Experimentally, AgGaTe2 (I-42d) has a melting point of 990 K.
Task: estimate the r2SCAN result for chalcopyrite silver gallium ditelluride.
Answer: hole eff. mass (directional harmonic avg.) 0.163 m0 and melting temperature T_m 924.2 K

Task: estimate the WC result for ordered Mg₀.₅Zn₀.₅O (P4̄m2) ((110)-plane biaxial strain: -0.8%).
Answer: hole eff. mass (directional harmonic avg.) 0.767 m0

Q: What does optB88-vdW give for InB₂AlN₄ (P3m1)?
A: The hole eff. mass (directional harmonic avg.) is 0.622 m0.

Task: estimate the PBEsol result for alpha-trisilicon tetranitride (P31c) ((112̄0)-plane biaxial strain: -1%) (remark: doubtful).
Answer: hole eff. mass (directional harmonic avg.) 1.328 m0

Q: What does PBEsol give for yttrium gallium nitride (YGa₂N₃) (Immm) (remark: doubtful)?
A: The hole eff. mass (directional harmonic avg.) is 0.622 m0.

Task: estimate the RPBE+D3 result for CaLiBi (P4/nmm).
Answer: hole eff. mass (directional harmonic avg.) 0.162 m0

Task: estimate the PBEsol result for Sc5GaN6 (P-6m2).
Answer: hole eff. mass (directional harmonic avg.) 0.309 m0, isotropic shear modulus μ (Hill approximation) 69.71 GPa, modulus of elasticity (Hill average) 184.2 GPa, Poisson's ratio (Voigt–Reuss–Hill average) 0.321 and aggregate compressional wave velocity V_P 8.035 km s⁻¹

Q: What does r2SCAN give for ordered Sn₀.₅Ge₀.₅O₂ (P4̄2₁m)?
A: The hole eff. mass (directional harmonic avg.) is 1.457 m0.